Calculated properties

ZnSnMg2O4 [Pmm2, no. 25], Zn-site Al, sublattice concentration 1/4; rVV10; computed largest energy gap near the Fermi level 0.864 eV; computed energy of the lowest unoccupied state relative to the highest occupied state 0.000 eV
Ca2MnO3 [Immm]; MACE-MPA-0 (machine-learned potential); mean atomic volume 13.2 Å3/atom